Calculations on Pb2(CO3)I2 (P21/c) with r²SCAN+rVV10 yield a heat of formation of -1.23 eV per atom.
Calculations on Sr3Ir4Ge4 (I-43m, no. 217) with r2SCAN meta-GGA yield a heat of formation of -0.71 eV per atom.
With r²SCAN+rVV10, we obtain for ZnHCl (P212121, no. 19) a heat of formation of -0.67 eV per atom.
With HSE06 hybrid DFT, we obtain for ZnBeTe2 (I-42d) a heat of formation of -0.55 eV per atom.
With HSE06+D3, we obtain for α-PbO (P4/nmm, no. 129) a heat of formation of -1.05 eV per atom. In the lab, it shows a formation enthalpy of -217.3 kJ/mol (litharge, 298 K).
Calculations on strontium feldspar (SrAl2Si2O8) with r²SCAN+rVV10 yield a heat of formation of -3.29 eV per atom.
With DFT-LDA, we obtain for yavapaiite-type BaGe(PO4)2 a heat of formation of -2.70 eV per atom.
Calculations on PaFeSb (F-43m, no. 216) with r2SCAN meta-GGA yield a heat of formation of -0.32 eV per atom.
Calculations on LuY2IrI3 (P21/m, no. 11) with r²SCAN+rVV10 yield a heat of formation of -1.29 eV per atom.
With DFT (PBEsol), we obtain for PbAs (Fm-3m, no. 225) a heat of formation of 0.07 eV per atom.
With r²SCAN+rVV10, we obtain for CsYSe2 (R-3m, no. 166) a heat of formation of -2.04 eV per atom.
Calculations on HgAsO3 (P-31m, no. 162) with vdW-DF3-opt2 yield a heat of formation of -1.04 eV per atom.